First-principles data

Q: What does PBEsol+DMFT give for CsNiAs in P-1?
A: The largest persistent d-electron local moment in the paramagnet is 0.133 μB, the highest instantaneous on-site magnetic moment of the d electrons is 1.016 μB and the quasiparticle mass renormalization is 1.330.

Q: What does PBEsol+DMFT give for an Ag atom occupying a Nb lattice site (AgNb) in L12 NbIr3 (25% Ag substitution)?
A: The largest persistent d-electron local moment in the paramagnet is 0.067 μB and the highest instantaneous on-site magnetic moment of the d electrons is 1.694 μB.